| compound | space group | system | experiment | theory | remark | result |
|---|---|---|---|---|---|---|
| CrSe2 | Pa-3 | - | - | HSE | - | formation energy -0.56 eV/atom |
| SrYScTe4 | P2/m | - | - | HSE | - | energy of mixing from SrY2Te4 and SrSc2Te4 in the P2/m structure 1.888 meV/atom; hole mass (harmonic mean over directions) 0.333 m_e |
| TaNbRu | I4mm | - | - | GGA-PBEsol | - | density of states within about 0.2 eV of the Fermi level 0.920 states/eV per atom; mean Fermi velocity 3.911 10⁵ m/s; shear modulus (Hill average) 66.50 GPa; Young's modulus (Hill average) 182.8 GPa; elastic constant C11 307.2 GPa; elastic constant C12 258.5 GPa |
| Ti3In2 | R-3m | - | - | SCAN+rVV10 | doubtful | volume 18.6 Å³/atom |
| 4H-SnS2 | P63mc | - | - | r²SCAN+D3(BJ) | - | volume 23.0 Å³/atom |
| Mg3HgO4 | Imm2, no. 44 | - | - | MACE-MPA-0 (machine-learned potential) | doubtful: the cell is unstable against strain in DFT | bulk modulus 101 GPa |
| wurtzite MgSe | P63mc, no. 186 | - | - | PBEsol+D4 | - | static dielectric constant 7.2 |
| VWAuPt | Pmmm, no. 47 | - | - | r²SCAN | - | density of states within about 0.2 eV of the Fermi level 0.844 states/eV per atom; mean Fermi velocity 3.448 10⁵ m/s; Drude plasma energy (mean over directions) 5.070 eV; resistivity times mean free path, ρλ (mean over directions) 8.696 10⁻¹⁶ Ω m² |
| TaCuGeSi | P4/nmm | - | - | SevenNet-l3i5 (machine-learned potential) | - | volume 14.6 Å³/atom |
| Sc2GeSb | R-3m, no. 166 | - | - | r²SCAN | - | volume 23.1 Å³/atom |
| rock-salt AlN | - | [110], [001] shear strain component = +1.2% | unstrained AlN (P63mc): electron mobility = 426 cm²/(V s); unstrained AlN (wurtzite, P63mc): hole mobility = 14 cm²/(V s) (300 K, intrinsic) | PBEsol on HSE06 bands + spin-orbit coupling | - | electron mobility at 300 K (mean over directions) 716.6 cm²/(V s); hole mobility at 300 K (mean over directions) 128.4 cm²/(V s) |
| Sc4InAl | P-6m2, no. 187 | [0001], [1-100] shear strain component = +3% | - | PET-MAD-S 1.6 (machine-learned potential) | - | energy relative to the unstrained cell 2.461 meV/atom; shear stress 1.222 GPa |